Calculated properties

| compound | case | method | remark | nuclear quadrupole coupling constant C_Q of ¹⁷O [MHz] | EFG asymmetry parameter η |
|---|---|---|---|---|---|
| low-density a-InGaZnO<sub>4</sub> (ρ = 4.75 g/cm³) | O atom (neighbours Zn at 1.92 Å (which has 4 O), In at 2.04 Å (4 O), In at 2.11 Å (5 O); 3.0 Å from the defect) at an O vacancy (charge 0; the missing O was bonded to 2 In and 1 Ga; nearest metals Ga at 1.6 Å, In at 1.8 Å, In at 2.4 Å, Ga at 3.4 Å and In at 3.6 Å) | HSE06 on r2SCAN geometries | such values missed their lab check; a learned potential made the glass | 5.10 | 0.57 |